Calculated properties

| compound | case | functional | remark | QTAIM charge on C [e] | estimated partial volume per C atom [Å³] | largest displacement of any host atom (here N) [Å] |
|---|---|---|---|---|---|---|
| added carbon atom in amorphous Ti₄₂Si₈N₅₀ | in one cell, at the most stable site, with nearby atoms Si 1.92, Si 1.96, Ti 2.25, Ti 2.25, Ti 2.32, Ti 2.36 Å away | r²SCAN | a most stable site has a host atom moved to another place, and a lower one may have been missed; a learned potential made the glass | -2.42 | -3.8 | 3.13 |